Computed values

At the B3LYP-D4/C-PCM with no outer waters level, [Hf(C7H4O3)(OH)4]²⁻ in aqueous solution (octahedral, singlet, ligand bound by 1 carboxyl O and 1 phenolic O; ligand, in any protonation state: salicylate) shows an O–H bond length for the most positively charged H of 0.966 Å, a zero-point vibrational energy of 377.7 kJ mol⁻¹ and a co-ordination number of the hafnium centre of 6.
At the HSE06 on r2SCAN geometries level, an O vacancy (charge +1; the missing O was bonded to 1 In and 2 Ga; nearest metals Ga at 1.6 Å, In at 1.8 Å, Ga at 2.6 Å, Ga at 3.3 Å and In at 3.4 Å) in amorphous In-Ga mixed oxide with a molar In-to-Ga ratio of 1:2 (remark: not checked against measurements; a learned potential made the glass; this form is never the stable one in HSE06) shows a standard deviation σ of the entire In, Ga and H hyperfine pattern in ESR of 137.9 mT, an overall ESR hyperfine broadening from In, Ga and H nuclei (standard deviation σ, single dominant nucleus excluded) of 57.2 mT and a PR_spin (fraction of cell, ≈180 atoms) of 0.039.